Computed values

We ran rev-vdW-DF2 on r²SCAN+rVV10 geometries on the reaction Si-O + H2O → Si-OH + H-O of one molecule with one Si-O bond in SiO$_{2}$ in a low-density amorphous state (at the bond site of the lowest-energy saddle point identified) (remark: barely checked against measurements; the glass is a bond-switching model; probably about 0.2 eV too low, to judge by coupled cluster on molecules) and found that its activation barrier (from the molecule's lowest state beside the bond) is 0.95 eV.